First-principles data

PBEsol gives the (100) surface of HgZn2S2Se in Imm2 (7.9 Å film) an electron affinity of 4.21 eV.
LDA predicts that Zr6FeTe2 in P-62m has an energy of formation of -0.63 eV per atom.
LDA gives a neutral H interstitial in GeSi4C in Imm2 (30-atom cell, from the pure elements) a defect formation energy of -0.07 eV.
vdW-DF gives a neutral Te-on-Se antisite defect (Te(Se)) (site 3 of 3) in Mo4S3Se3Te2 in Pm (24-atom supercell, elemental reference states) (remark: doubtful: it includes the strain energy of another functional's geometry) a defect formation energy of 1.01 eV.
PBE predicts that silver chromium disulfide(11-20) in R3m (5.3 Å thick film) has a work function of 5.07 eV.
PBEsol predicts that In2AlSb2As(11-20) in P3m1 (4.4 Å thick film) has a mean distance to the nearest neighbour of 2.603 Å, a distance between the film's outermost nuclei of 3.104 Å and a shortest distance between two atoms of 2.435 Å.
HSE06 predicts that Sc2InGaN4 in I4/mmm has a calculated widest gap near the Fermi level of 1.222 eV and a calculated gap between filled and empty levels of 1.222 eV.
PBEsol gives InGaAl2Se6 in R3 (remark: doubtful) a density of states within about 0.4 eV of the Fermi level of 0.026 states/eV per atom.
PBE+SOC gives InGa5P3SbAs2 in Pm (remark: doubtful: it includes the strain energy of another functional's geometry) an energy of formation of -0.28 eV per atom.
HSE06 gives a sheet of rhombohedral Bi2Se3 in R-3m (3 layers) an electron affinity of 5.04 eV.
PBE predicts that the (100) surface of GaAlN2 in Pmn21 (7.9 Å film) has an ionization potential of 5.71 eV.
LDA predicts that a nanosheet of ordered Bi2Se1.5Te1.5 in P2/m (1-layer-thick film) has an electron affinity of 4.94 eV.
PW91 gives a nanosheet of HfPtS4 a calculated band gap of 1.27 eV.
PBEsol+D3(BJ) predicts that Ga8Te4Se3S in P3m1 (remark: doubtful: it includes the strain energy of another functional's geometry) has an energy of mixing from Ga2TeSe and Ga2TeS in the P-6m2 structure of 1.077 meV/atom.
r2SCAN predicts that the (11-20) surface of Hf3NbC4 in R-3m (4.9 Å film) has a calculated band gap of 0.00 eV.
WC predicts that a neutral B-on-P antisite defect (B(P)) in B2NP in R3m (28-atom supercell, elemental reference states) (remark: doubtful: it includes the strain energy of another functional's geometry) has a defect formation energy of 0.73 eV.